Calculated properties

* trigonal Al<sub>2</sub>PAs(11-20) surface [P3m1], 9.9 Å thin film: DFT (LDA) electron affinity χ 4.0 eV
* monoclinic InGaAlN<sub>3</sub>(010) surface [Cm], 9.7 Å thin film: DFT-PBE electron affinity χ 4.2 eV
* orthorhombic WMoO<sub>6</sub> [Pmn2<sub>1</sub>], isolated sheet, 3-layer stack: r2SCAN0 (remark: doubtful) electron affinity χ 6.5 eV
* trigonal ScGaAlN<sub>3</sub>(11-20) surface [P3m1], 4.8 Å thin film: DFT (r2SCAN) electron affinity χ 2.9 eV